{"compound": "InGaBi2", "space_group": "P-4m2", "method": "SevenNet-l3i5 (machine-learned potential)", "elastic stiffness c44 [GPa]": 10.62, "Hill-averaged Poisson ratio": 0.381, "longitudinal sound velocity v_l (polycrystalline) [km/s]": 2.730, "speed of sound (shear waves, polycrystal) [km/s]": 1.195, "θ_D from the mean sound velocity [K]": 121.1}